Simulation summary

Cl substituting for Si at the Σ5 (310)[001] symmetric tilt grain boundary in fluorite NiSi2, Si-site substitution at the loosest site, GB area per solute 0.92 nm²
functional: r2SCAN meta-GGA
remark: not checked against measurements
segregation energy from a substitutional site in bulk NiSi2 (negative if bound): -1.34 eV